## Σ5 (210)[001] symmetric tilt grain boundary in rock-salt MgO
HSE06 results
remark: from thin grains and few k-points, so it can be tenths of an eV off
computed band-gap energy: 5.22 eV
highest occupied eigenvalue relative to the bulk VBM: 0.02 eV
lowest unoccupied level relative to the bulk CBM: -1.29 eV

## Sigma 17 (410)[001] symmetrical tilt GB in silicon with the diamond structure
HSE06 results
remark: from thin grains and few k-points, so it can be tenths of an eV off
computed band-gap energy: 1.52 eV
highest occupied eigenvalue relative to the bulk VBM: -0.18 eV
lowest unoccupied level relative to the bulk CBM: 0.20 eV

## hafnium(IV) oxide (P2<sub>1</sub>/c), (-111) cleavage, baddeleyite cell, a < b < c, β = 100°, O/O-terminated cleavage through a 0.67 Å interlayer gap
r2SCAN results
remark: on a k-mesh that may miss the band edges
computed bandgap at a rigid opening displacement of 1.05 Å: 3.77 eV
computed bandgap at a rigid opening displacement of 1.4 Å: 3.59 eV
computed bandgap at a rigid opening displacement of 1.9 Å: 3.41 eV
computed bandgap at a rigid opening displacement of 2.6 Å: 3.13 eV
computed bandgap at a rigid opening displacement of 3.6 Å: 3.02 eV

## Ge (Fd-3m), in compression along [110], other stresses relaxed
r2SCAN results
remark: on a k-mesh that may miss the band edges
computed bandgap under a compressive strain of 0%: 0.31 eV
computed bandgap under a compressive strain of 0.8%: 0.30 eV
computed bandgap under a compressive strain of 2%: 0.20 eV
computed bandgap under a compressive strain of 4%: 0.00 eV
computed bandgap under a compressive strain of 6%: 0.00 eV
computed bandgap under a compressive strain of 8%: 0.00 eV

## carbon (Fd-3m), [111] tensile test under a steady hydrostatic tensile preload of 2 GPa, otherwise free to deform, stress and strain zeroed after preloading
HSE06 on r2SCAN geometries results
remark: on a coarse k-mesh that may miss the band edges
band-gap energy at the highest point of the r2SCAN stress–strain curve: 1.95 eV

## gallium monoarsenide (F-43m), ordered C-for-As substitution (1 per 8 As sites), cell formula Ga<sub>8</sub>As<sub>7</sub>C, SG F-43m, charge 0, tensile axis [111], other σ<sub>ij</sub> = 0
r2SCAN results
remark: on a coarse k-mesh that may miss the band edges
bandgap between the highest occupied and lowest unoccupied states at the maximum of the r2SCAN stress–strain curve (zero if the guest species contributes free carriers): 0.00 eV

## gallium mononitride (P6<sub>3</sub>mc), ordered Al-for-Ga substitution (1 per 6 Ga sites), wurtzite, charge-neutral Ga<sub>5</sub>AlN<sub>6</sub> supercell, space group P31m, (10-10)[-12-10] shear, other stress components relaxed
r2SCAN results
remark: on a coarse k-mesh that may miss the band edges
bandgap between the highest occupied and lowest unoccupied states at the maximum of the r2SCAN stress–strain curve (zero if the guest species contributes free carriers): 1.90 eV

## silicon(IV) oxide (P3<sub>1</sub>21), alpha-quartz form, [10-11] tensile test, cell otherwise relaxed
HSE06 on r2SCAN geometries results
remark: the indices depend on the axes' setting, which may be turned 180° about c from the usual one; on a coarse k-mesh that may miss the band edges
band-gap energy at the highest point of the r2SCAN stress–strain curve: 4.11 eV

## aluminium nitride (P6<sub>3</sub>mc), ordered Zn-for-Al substitution (1 per 8 Al sites), wurtzite, charge-neutral Al<sub>7</sub>ZnN<sub>8</sub> supercell, space group P3m1, (10-10)[-12-10] shear, other stress components relaxed
r2SCAN results
remark: on a coarse k-mesh that may miss the band edges
bandgap between the highest occupied and lowest unoccupied states at the maximum of the r2SCAN stress–strain curve (zero if the guest species contributes free carriers): 0.00 eV